Computed values

Calculations on WV2S2Se4 (P3m1, No. 156) (applied [11-20]–[1-100] shear of +4.5%) with PBEsol yield a magnetic moment per atom of 0.18 μB per atom.
With DD-RSH-CAM, we obtain for Ni2SiO4 (Fd-3m, No. 227) a magnetic moment per atom of 0.57 μB per atom.
With r2SCAN+D3(BJ)+SOC, we obtain for 1T-VSe2 (external pressure of 0.5 GPa) a magnetic moment per atom of 0.36 μB per atom.
With mBEEF, we obtain for Pb2FeTaO6 (Pmm2, No. 25) (under uniaxial strain of +2% in the [001] direction, other dimensions fixed) (remark: not the ground state) a magnetic moment per atom of 0.50 μB per atom.
Calculations on Hf5Fe4Al (P4/mmm) with PBEsol yield a magnetic moment per atom of 0.10 μB per atom.
With LDA (VWN), we obtain for Mn3FePt2 (P4/mmm, No. 123) a magnetic moment per atom of 1.76 μB per atom.
Calculations on FeSnAl (I4mm, No. 107) (cell parameters taken from FeGaAl) with r2SCAN yield a magnetic moment per atom of 0.33 μB per atom.
Calculations on VSn2SSe5 (P3m1, No. 156) (cell parameters taken from TaSn2SSe5) with r2SCAN+D3(BJ) yield a magnetic moment per atom of 0.11 μB per atom.
Calculations on V2Ni12Si7 (P-3, No. 147) (cell parameters taken from Hf2Ni12Si7) with HSEsol yield a magnetic moment per atom of 0.29 μB per atom.
With rMS-RPBEl, we obtain for ReNiSn (P-43m, No. 215) a magnetic moment per atom of 0.12 μB per atom.
Calculations on RuAgF6 (R-3, No. 148) (uniaxially strained by +1.2% along [0001]) with PBEsol0 yield a magnetic moment per atom of 0.38 μB per atom.
With HSE06, we obtain for NbV2O6 (P4_2/mnm, No. 136) (cell parameters taken from NbMo2O6) a magnetic moment per atom of 0.33 μB per atom.
With AM05, we obtain for Co3GeSi (Cmcm, No. 63) a magnetic moment per atom of 0.25 μB per atom.
Calculations on Mn2Fe3Al4 (P-3m1, No. 164) with LDA yield a magnetic moment per atom of 0.59 μB per atom.
Calculations on CrRh2Te4 (C2/m, No. 12) ((100) in-plane biaxial strain of -3%) with HSE06 yield a magnetic moment per atom of 0.57 μB per atom.
With PBEsol, we obtain for U3Os2NiAl3 (P-62m, No. 189) a magnetic moment per atom of 0.46 μB per atom.
With LDA, we obtain for Re4Fe7RhSi4 (P-43m, No. 215) a magnetic moment per atom of 0.61 μB per atom.
With LAK, we obtain for V2RuPt3Si4 (P-4m2) (at 15 GPa) a magnetic moment per atom of 0.28 μB per atom.
Calculations on Fe5Pt2PdNi2 (P4/mmm, No. 123) ((100) in-plane biaxial strain of +2.4%) with r2SCAN yield a magnetic moment per atom of 1.75 μB per atom.
Calculations on CrSbS2 (C2/m, No. 12) with HSE06 yield a magnetic moment per atom of 0.00 μB per atom.
Calculations on paramelaconite (Cu4O3) ((110) in-plane biaxial strain of -1.6%) with HSE06 yield a magnetic moment per atom of 0.29 μB per atom.
Calculations on Ti2Cu3 (I4/mmm, No. 139) (applied [001]–[100] shear of +0.75%) with HSE06 yield a magnetic moment per atom of 0.31 μB per atom.
With mBEEF, we obtain for GdTe2 (P4/nmm, No. 129) (uniaxially strained by +2% along [001]) a magnetic moment per atom of 2.33 μB per atom.
With rVV10, we obtain for Fe2I5Br (Cm, No. 8) (remark: doubtful: the run may have ended in a false, metastable or unconverged electronic or spin state) a magnetic moment per atom of 0.25 μB per atom.